First-principles data

crystal, space group, theory, remark, result
BiAs3S2Te4, R3m, r2SCAN+D3(BJ), without LO-TO splitting, highest zone-center phonon 246 cm⁻¹
ZnAlSbS, R3m, mBEEF, -, calculated band gap 0.5 eV